At the r2SCAN meta-GGA level, ScTiCo4Al2 (P4/mmm, no. 123) shows a shear elastic modulus of 109 GPa, a Young's modulus of elasticity of 261 GPa, a Poisson coefficient of 0.20, a theoretical density of 6.21 g/cm3, a bulk modulus B of 146 GPa and a universal elastic anisotropy (A_U) of 0.07. At the r2SCAN+rVV10 level, Cu2SiTe3 (Fdd2, no. 43) shows an average volume per atom of 26 Å³/atom. According to r2SCAN+rVV10, PtF5 (P2_1/c, no. 14) has an occupation n_5d per Pt atom of 7.1, a Pt 5d-band center vs. E_F (occupied states) of -4.54 eV, an occupation n_2p per F atom of 5.4 and a F 2p-band center vs. E_F (occupied states) of -3.49 eV. At the r2SCAN+U level, V4O3F9 (P1, no. 1) shows a distance between the nearest vanadium and oxygen atoms of 1.61 Å and a distance between the nearest vanadium and fluorine atoms of 1.91 Å. According to r2SCAN+rVV10, Rb2CdBr4 (P2_1/m, no. 11) has an electron m* (∥ b) of 0.42 m_e, an electron effective mass along a direction 5° from [001] of 0.43 m_e and a conduction-band effective mass 5° off the bc-plane normal of 0.48 m_e. According to r2SCAN meta-GGA, CsTa3O6(SeO3)2 (P-3m1) has a mean Bader charge on cesium atoms of 0.92 e, a mean Bader charge on tantalum atoms of 3.07 e, a mean Bader charge on selenium atoms of 2.08 e and a mean Bader charge on oxygen atoms of -1.19 e. At the r2SCAN shifted to the HSE06 gap level, RbTmP4O12 (P2_1/c, no. 14) shows a long-wavelength refractive index of 1.61, an electronic part of the relative permittivity (ε_el) of 2.60, an index of refraction n for 589 nm light of 1.62, a long-wavelength Δn of 0.008, a Δn(589 nm) of 0.009 and an Abbe number V_d of 82. At the r2SCAN+rVV10 level, NaInGa2Cl8 (P-3) shows a formation energy from the elements of -1.5 eV atom⁻¹. At the r2SCAN+U level, Cs2CrF6 (Fm-3m) shows a depth of the other spin channel's band edge below the valence band maximum of 1.66 eV and a CBM offset between the two spin channels of 1.49 eV. At the HSE06 hybrid DFT level, SrLaFeSnO6 (Pc, no. 7) shows a calculated band gap of 3.8 eV. According to r2SCAN meta-GGA, AgGaSn2 (P4/mmm) has a distance between the nearest silver and tin atoms of 3.07 Å and a distance between the nearest gallium and tin atoms of 3.16 Å. At the r2SCAN meta-GGA level, La2C2F (C2/c, no. 15) shows an occupation n_5d per La atom of 1.7, a La 5d-band center vs. E_F (occupied states) of -2.84 eV, an occupation n_4f per La atom of 0.2, a La 4f-band center vs. E_F (occupied states) of -2.56 eV, an occupation n_2p per C atom of 2.8 and a C 2p-band center vs. E_F (occupied states) of -3.67 eV. At the r2SCAN+rVV10 level, trigonal Se shows a m_h* (ab plane) of 0.61 m_e and a hole effective mass along [001] of 0.24 m_e. Experimentally, it has a hole mass of 1.4 m_e (trigonal, density-of-states). According to r2SCAN+U, BaMnB2O5 (P21/c) has a shear elastic modulus of 34.2 GPa, a Young's modulus of elasticity of 89.3 GPa, a Poisson coefficient of 0.31, a theoretical density of 4.17 g/cm3, a bulk modulus B of 73.8 GPa and a universal elastic anisotropy (A_U) of 0.55. According to r2SCAN+rVV10, BaSrNiCu (R3m, no. 160) has a σ_abs/V for a small spherical nanoparticle in water at λ = 400–700 nm of 27 μm²/μm³ and a σ_abs/V for a small spherical nanoparticle in water at λ = 700–1350 nm of 9.8 μm²/μm³. At the r2SCAN meta-GGA level, Ni2AuAl2 (P4/mbm, no. 127) shows a shear elastic modulus of 63.6 GPa, a Young's modulus of elasticity of 169 GPa, a Poisson coefficient of 0.33, a theoretical density of 9.35 g/cm3, a bulk modulus B of 167 GPa and a universal elastic anisotropy (A_U) of 0.05. According to r2SCAN meta-GGA, NiAuZn (Cm, no. 8) has a plasma energy ħω_p of 5.67 eV, a √⟨v_F²⟩ of 7.57 ×10⁵ m/s, a product of electrical resistivity ρ and carrier mean free path λ of 11.9 ×10⁻¹⁶ Ω m², a minimum plasma energy ħω_p of 4.06 eV, a largest principal plasma frequency of 7.02 eV and a resistivity scaling figure of merit ρλ for the best axis of 7.92 ×10⁻¹⁶ Ω m². According to HSE06 hybrid DFT, BaSr7Ti8O24 (Pm-3m, no. 221) has a calculated SOC-corrected band gap of 3.30 eV. According to r2SCAN+rVV10, Pb2Cu10O4(SeO3)4Cl7 (Cm, no. 8) has a calculated band gap of 0.6 eV. At the r2SCAN meta-GGA level, NbPt2Be (P4/mmm) shows an occupation n_4d per Nb atom of 4.2, a Nb 4d-band center vs. E_F (occupied states) of -2.71 eV, an occupation n_5d per Pt atom of 8.8 and a Pt 5d-band center vs. E_F (occupied states) of -4.28 eV. At the r2SCAN meta-GGA level, WCr3 (Fm-3m) shows a saturation magnetisation μ_0M_s of 0.014 T and a spin polarization ratio at the Fermi level of 17 %. At the r2SCAN+rVV10 level, HgZnS2 (Pnma) shows a mean Bader charge on mercury atoms of 0.60 e, a mean Bader charge on zinc atoms of 0.95 e and a mean Bader charge on sulfur atoms of -0.77 e. According to r2SCAN meta-GGA, Sr5ZrTi4O15 (R-3m, no. 166) has an electron band mass of 0.79 m_e. At the r2SCAN meta-GGA level, Co2NiSi2 (Pmma, no. 51) shows an unscreened Drude plasma energy of 4.31 eV, an unscreened plasma energy (minimum over polarisation directions) of 2.39 eV, a lowest bulk plasmon energy of 20.47 eV, a plasmonic figure of merit −ε′/ε″ at 633 nm of 0.19, a solar absorptance of an opaque sample of 43 % and a daylight transmittance of a 10 nm film of 32 %.